DFT results

With r²SCAN+rVV10, we obtain for Na4Ge2Te5 (P-1, #2) a formation energy per atom of -0.70 eV/atom.